First-principles data

[hybrid DFT (HSE06)] ordered Mg₀.₅Zn₀.₅S [R3m, #160]: calculated band gap = 3.66 eV
[DFT-PBEsol] In7P6Sb [R3m], +4.5% shear strain between [1-100] and [11-20] (remark: without LO-TO splitting): top optical phonon = 325 cm-1
[DFT (r2SCAN)] C15 Pd₂Sr: density of states within about 0.2 eV of the Fermi level = 0.370 states/eV per atom, Drude plasma energy (mean over directions) = 2.900 eV, resistivity times mean free path, ρλ (mean over directions) = 31.10 10⁻¹⁶ Ω m²
[EAM (force field)] Mo₂TiTa [C2/m, #12]: volume = 16.5 Å³/atom
[MACE-MPA-0 (machine-learned potential)] InGaBAlP₄ [Pm, #6], -1.2% uniaxial strain along [001] (remark: without LO-TO splitting): top optical phonon = 510 cm-1
[hybrid DFT (HSE06)] La2CoGe [R3m], on the lattice of La2CoSi (remark: without LO-TO splitting): top optical phonon = 235 cm-1
[DFT-PBEsol] CuPt₂Sc [I4/mmm, #139]: elastic constant C13 = 157.1 GPa, elastic constant C33 = 253.4 GPa, elastic constant C44 = 93.11 GPa, Drude plasma energy (mean over directions) = 5.049 eV, Drude plasma energy (in the basal plane) = 4.845 eV, Drude plasma energy (along c) = 5.435 eV
[HSEsol] Sc4HfTiIr6 [C2/m], -1% biaxial strain in the (100) plane: calculated band gap = 0.00 eV
[rigid-ion Morse (force field)] TiCa₂GeO₆ [Fm3̄m, #225]: shear modulus (Hill average) = 114.1 GPa, Young's modulus (Hill average) = 286.5 GPa, elastic constant C11 = 311.4 GPa, elastic constant C12 = 137.7 GPa, elastic constant C44 = 136.9 GPa, Poisson's ratio (Hill average) = 0.256
[MACE-MPA-0 (machine-learned potential)] ZnGaLa [C2/m, #12]: bulk modulus = 54 GPa
[DFT (r2SCAN)] FeTi₄ [I4/m, #87], -0.8% biaxial strain in the (001) plane: lattice constant a = 7.091 Å, lattice constant c = 3.016 Å, density = 5.416 g/cm³, mean distance to the nearest neighbour = 2.546 Å, shortest distance from Ti to its first shell of neighbours = 2.546 Å, longest distance from Ti to its first shell of neighbours = 3.016 Å
[LDA+SOC] Pt3AuZn4 [P4/mmm] (remark: doubtful: it includes the strain energy of another functional's geometry): energy of formation = -0.44 eV/atom